compound, symmetry, case, method, result
Pt2Al3, P-3m1, -, rev-vdW-DF2, mean density of states in a window of roughly ±0.4 eV centred on EF 0.193 states/eV per atom
Ni2AlGe3, "C2221, #20", -, DFT-r2SCAN, mean density of states in a window of roughly ±0.4 eV centred on EF 0.253 states/eV per atom
CoNiCu4, "Cm, #8", "(010) surface plane, thickness t = 6.1 Å", DFT-PBEsol, surface formation energy 2.2 J m-2
YCuPb, "P63mc, #186", -, HSE03, calculated bandgap energy 0.0 eV